Calculated properties

Q: What does GGA-PBE give for AlSbO4 (P-421m)?
A: The computed E_gap is 2.3 eV.

Task: estimate the LDA result for a two-dimensional structure of MoReS4 (+1.6% biaxial strain in its plane).
Answer: computed E_gap 0.0 eV

Task: estimate the GGA-PBEsol result for Sc2InN3 (P4/mmm) (+4.5% uniaxial strain along [001]).
Answer: computed E_gap 0.2 eV

Task: estimate the GGA-PBE result for SnWO5 (Amm2) (-1% biaxial strain in the (010) plane).
Answer: computed E_gap 0.0 eV

Q: What does LAK give for TaW3 (Cmmm)?
A: The computed E_gap is 0.0 eV.

Q: What does GGA-PBE give for MgCd5O6 (Cm)?
A: The computed E_gap is 0.2 eV.

Q: What does PBE0@PBE give for LuLiH2F2 (R3m) (at 8 GPa)?
A: The computed E_gap is 5.9 eV.

Q: What does GW (G0W0 from PBE) give for Rb2Mg2SbBi (P4mm) (+2% uniaxial strain along [001], other dimensions held)?
A: The computed E_gap is 0.9 eV.

Q: What does r²SCAN give for ordered InTe0.5S0.5 (Fmmm) (+0.5% biaxial strain in the (001) plane)?
A: The computed E_gap is 0.2 eV.

Task: estimate the GGA-PBE result for Bi4AsO4Br (C2/m) (remark: doubtful: the gap is so narrow that the bands may be crossed or inverted).
Answer: computed E_gap 0.1 eV